Computed values

rhombohedral graphite (C) (R-3m) (+1% biaxial strain in the (0001) plane) was studied in r2SCAN+rVV10, where its out-of-plane strain normal to (0001) equals 0.230 %.
Within DFT (PBE), δ-MoN (P63mc) (-1.2% biaxial strain in the (0001) plane) is found to have an out-of-plane strain normal to (0001) of 0.723 %.